Computed values

tetragonal BeCu2SnTe4 (space group I-4, No. 82) was studied in r2SCAN+rVV10, where its density equals 5.96 g/cm³, its energy above competing phases equals 15 meV/atom and its cohesive energy equals 3.43 eV/atom.